formula & symmetry & system & theory & remark & result \\
\hline
Sc4TeS2 & Cmcm & - & r²SCAN & - & calculated density 4.32 g/cm3; energy above the convex hull of competing phases 26 meV atom⁻¹; cohesive energy of the solid 5.06 eV/atom; density of states at the Fermi level 0.60 per eV per atom \\
orthorhombic V$_{5}$GaC$_{2}$ & Immm & - & r2SCANh & - & volume 11 Å³/atom \\
Fe2Co2Al & R-3m & (01-15) surface & PET-MAD, on structures that it relaxed and DFT didn't & on (01−15), next to Fe & dissociation barrier of adsorbed H$_{2}$O (MLIP, on MLIP-relaxed structures) 0.42 eV; E$_{TS}$ for H$_{2}$O dissociation (relaxed and evaluated with an ML potential) -0.27 eV \\
monoclinic ordered SbTe$_{0.5}$S$_{2.5}$ & P2$_{1}$/m & - & r2SCAN+rVV10 & - & bulk elastic modulus 16 GPa \\
stannite CuZn$_{2}$InS$_{4}$ & I-42m & phosphorus replacing sulfur (PS) & the study of a defect (r2SCAN, against HSE06's band edges) & - & defect formation energy at mid-gap under the most favorable growth conditions 0.99 eV \\
Ti$_{2}$SiC MAX phase & - & (10-10) facet & learned potential, on a structure that it relaxed and DFT didn't & - & E$_{ads}$(Cl) from an ML potential on its own relaxed geometry without DFT relaxation -1.80 eV; OH adsorption energy E$_{ads}$ by machine-learned force field (MLFF-optimised geometry, not re-optimised with DFT) -1.09 eV; E$_{ads}$(Cl) − E$_{ads}$(OH) (ML potential energies and geometry, not DFT-relaxed) -0.71 eV \\
orthorhombic Co$_{3}$Pt$_{5}$ & Cmmm & (221) facet & r²SCAN & - & workfunction 5.2 eV \\
orthorhombic TaNi & Cmcm & - & r²SCAN & - & magnetic moment 0.0 μB/atom \\
Zr3Ni3C & Fd-3m & (100) surface, no spin & r²SCAN & - & specific surface energy 2.3 J/m^2 \\
orthorhombic SrIn$_{2}$O$_{4}$ & Pnma & - & r²SCAN & - & shallow-donor binding energy in the hydrogenic effective-mass approximation 25.7 meV; effective donor Bohr radius a$_{D}$ 20.9 Å; static dielectric constant for point-charge screening 13.3 \\
Li3FeO3 & Pnma & (110) surface & r2SCAN+U & - & specific surface energy 1.0 J/m^2 \\
B20 RuGe & - & (110) facet & r²SCAN & - & specific surface energy 1.8 J/m^2 \\